First-principles data

| formula | symmetry | system | functional | remark | result |
|---|---|---|---|---|---|
| AlCl2(NSi2H6) → AlCl2 + NSi2H6 (gas phase) | - | - | ωB97M-V//ωB97X-D3(BJ) | not checked against measurements | BDE at 0 K 4.85 eV |
| Ni3Sn | Pmmn | (110) top surface, current along [001], single crystal with fully diffuse surfaces, with the a axis shorter than b | r2SCAN + a Boltzmann size-effect model | not checked against measurements; its bulk resistivity comes from a calculation that missed its lab check | 295 K resistivity of a 5 nm-thick film 18.2 μΩ·cm; 295 K resistivity of a 10 nm-thick film 12.8 μΩ·cm; 295 K resistivity of a 20 nm-thick film 10.0 μΩ·cm |
| rhombohedral YOF | R-3m | Si on F's site | G0W0@r2SCAN + r2SCAN relaxation energies | an unsure finite-size correction; the host's gap may be too narrow; not converged with the cell's size; not checked against measurements | (5+/3+) CTL above the VBM 3.73 eV |
| Y3In5 | Cmcm | r2SCAN structure, axes b < a < c | LAK + Boltzmann transport with a constant mean free path | the same calculation in r2SCAN missed its lab check; the mean Hall coefficient's sign depends on the scattering that is assumed | ordinary RH at 295 K (H ∥ a, low-field limit, negative if electron-like) 0.699 ×10⁻¹⁰ m³/C; ordinary Hall effect (OHE) coefficient in a weak b-axis magnetic field at 295 K (negative for electrons) -1.34 ×10⁻¹⁰ m³/C; low-field ordinary Hall coefficient RH at 295 K for B ∥ c 0.106 ×10⁻¹⁰ m³/C; 295 K ordinary Hall coeff. (low field, avg. over directions, − for electrons, + for holes) -0.178 ×10⁻¹⁰ m³/C |